{"formula": "reaction Mo(CH2CHCH2)Cp(CO)2* + O* → Mo(cyclo[CCHCHCHCH])(CH2CHCH2)(CO)2* + OH* on Mo(321)", "xc": "harmonic transition-state theory on RPBE//rev-vdW-DF2", "remark": "the barrier may be far too high, as the path may not begin at the reactant's lowest pose", "200 °C forward rate constant per site at unit coverages, log10(k/s⁻¹)": -18.7, "300 °C forward rate constant per site at unit coverages, log10(k/s⁻¹)": -13.1, "400 °C forward rate constant per site at unit coverages, log10(k/s⁻¹)": -9.1, "log10 of the site-normalized backward rate constant in s⁻¹ at unit coverages, 300 °C": -16.1}
{"formula": "reaction Mo(NH2)Cp2* → MoCp2(NH)* + H* on Mo/N-terminated β-Mo2N(001)", "xc": "harmonic transition-state theory on RPBE//rev-vdW-DF2", "log₁₀ of the forward rate constant kf (s⁻¹) at 200 °C": 2.6, "log₁₀ of the forward rate constant kf (s⁻¹) at 300 °C": 4.5, "log₁₀ of the forward rate constant kf (s⁻¹) at 400 °C": 5.8}
{"formula": "cyclo[C(CHC)CH(O)CHCHCHCH]* + * → cyclo[C(CHC)CH(O)CCHCHCH]* + H* over Ru(10-15)", "xc": "harmonic transition-state theory on rev-vdW-DF2", "remark": "this method missed its lab check on barriers", "log₁₀ of the forward rate constant kf (s⁻¹) at 200 °C": -2.3, "log₁₀ of the forward rate constant kf (s⁻¹) at 300 °C": 0.4, "log₁₀ of the forward rate constant kf (s⁻¹) at 400 °C": 2.3, "log10 of the site-normalized backward rate constant in s⁻¹ at unit coverages, 300 °C": 3.5}
{"formula": "reaction Ir(MeCp)(cod)* + O* → Ir(cod)* + cyclo[C(CH3)(O)CHCHCHCH]* on Ir(211) precovered with 7.7 O per nm²", "case": "1.82 nm² cell, cod: 1,5-cyclooctadiene", "xc": "harmonic transition-state theory on optB88-vdW//rev-vdW-DF2", "remark": "the same calculation in rev-vdW-DF2 missed its lab check on clean surfaces' barriers; an adsorbed state may be short-lived; the path may rise further; the barrier may be too low, as DFT didn't follow the whole path; only an estimate, as no saddle converged; may be too fast, as any rise to the separated fragments isn't counted", "200 °C forward rate constant per site at unit coverages, log10(k/s⁻¹)": -14.6, "300 °C forward rate constant per site at unit coverages, log10(k/s⁻¹)": -10.2, "400 °C forward rate constant per site at unit coverages, log10(k/s⁻¹)": -7.2}
{"formula": "elementary step H2O* + F* → HF* + OH* on Rh(111)", "xc": "harmonic transition-state theory on rev-vdW-DF2", "remark": "this method missed its lab check on barriers; a lower minimum lies just before the saddle", "200 °C forward rate constant per site at unit coverages, log10(k/s⁻¹)": 11.5, "300 °C forward rate constant per site at unit coverages, log10(k/s⁻¹)": 11.8, "400 °C forward rate constant per site at unit coverages, log10(k/s⁻¹)": 12.0}